Calculated properties

Formula	Symmetry	Method	Remark	Mixing energy relative to Mg2Cd5Te7 and Zn2Cd5Te7 in the Imm2 structure [meV per atom]
MgZnCd5Te7	Cm	HSE	doubtful: it includes the strain energy of another functional's geometry	0.771